Simulation summary

We ran DFT-r2SCAN on O migration by the interstitial mechanism in TiSi2 in Cmcm (at the highest saddle for diffusion in three dimensions, O next to 2 Si and 2 Ti) and found that its Bader charge of O is -1.66 e and its Bader volume of O is 9.8 Å³.
When a pair made of an interstitial hydrogen atom and an oxygen vacancy defect in beta-Ga$_{2}$O$_{3}$ (charge +1, on the O site with 3 Ga at 1.84 to 1.94 Å, atom: O with 4 Ga at 1.92 to 2.08 Å, 2.5 Å from the defect) is calculated with DFT-r2SCAN (remark: the H fills the vacancy), the Bader charge of O (ground state) is -1.30 e and the change in the Bader charge of O (from the perfect crystal) is 0.01 e.
When a pair made of an oxygen vacancy defect and phosphorus replacing silicon in alpha-quartz SiO$_{2}$ (charge state -1) is calculated with DFT-r2SCAN, the Bader charge of O (one atom 3.7 Å from the defect's centre) is -1.61 e, the Bader charge of O (one atom 3.9 Å from the defect's centre) is -1.63 e, the Bader charge of Si (one atom 4.4 Å from the defect's centre) is 3.21 e and the Bader charge of O (one atom 4.8 Å from the defect's centre) is -1.62 e.
When an O atom (in ClMoO2; bonded to Mo; one of 2 alike) of the adsorbed product of the step Si-H* + MoO2Cl2 → Si-MoO2Cl* + HCl on hydrogen-terminated silicon (110) with one hydrogen atom on each outermost silicon atom (at a coverage of 0.80/nm²) is calculated with r2SCAN on r2SCAN+rVV10 geometries (remark: the product may have lower forms; less sure, as electrons probably drifted into a level that the hole pulls down), the Bader charge of O (with the core hole, counting its charge) is -0.54 e and the adsorbate's gain of Bader electrons with the core hole (which overstates the charge transfer) is 0.60.
We ran DFT-r2SCAN on a pair made of a gallium vacancy defect and tin replacing indium in InGaZnO$_{4}$ in P2/m, No. 10 (row-ordered Ga/Zn, charge state -2, at the In site coordinated by 6 O (2.17–2.23 Å)) and found that its Bader charge of O (one atom 1.0 Å from the defect's centre) is -1.23 e, its Bader charge of O (one atom 2.3 Å from the defect's centre) is -1.25 e, its Bader charge of O (mean over 2 atoms 2.5 Å from the defect's centre) is -1.29 e, its Bader charge of Zn (mean over 2 atoms 2.9 Å from the defect's centre) is 1.32 e, its Bader charge of O (mean over 2 atoms 3.0 Å from the defect's centre) is -1.30 e and its Bader charge of O (mean over 2 atoms 3.3 Å from the defect's centre) is -1.27 e.
We ran DFT-r2SCAN on an interstitial nitrogen atom in monoclinic ZrO$_{2}$ (net charge -1, at the O lattice position having 3 Zr atoms 2.05 to 2.16 Å away) and found that its Bader charge of O (one atom 1.5 Å from the defect's centre) is -0.91 e, its Bader charge of Zr (one atom 2.1 Å from the defect's centre) is 2.60 e, its Bader charge of Zr (mean over 2 atoms 2.2 Å from the defect's centre) is 2.60 e, its Bader charge of O (one atom 2.5 Å from the defect's centre) is -1.29 e, its Bader charge of O (one atom 2.7 Å from the defect's centre, the lower in value of 2 sorts there) is -1.35 e and its Bader charge of O (mean over 2 atoms 2.7 Å from the defect's centre, the higher in value of 2 sorts there) is -1.29 e.
When a pair made of nitrogen replacing oxygen and nitrogen replacing oxygen in argutite (GeO$_{2}$) (charge state +2) is calculated with DFT-r2SCAN, the Bader charge of O (one atom 3.6 Å from the defect's centre) is -1.28 e, the Bader charge of O (one atom 3.7 Å from the defect's centre) is -1.27 e and the Bader charge of O (one atom 4.5 Å from the defect's centre) is -1.31 e.
We ran r2SCAN on r2SCAN+rVV10 geometries on an O atom (bonded to Mo; accepting an H bond from N; one of 2 alike) of intact adsorbed MoO2Cl2 on AlN(0001), with NH2 on three in four of the top Al atoms and NH3 on the rest (coverage 1.00 per nm²) (remark: the slab has an unscreened polarization field) and found that its Bader charge of O (ground state) is -0.81 e.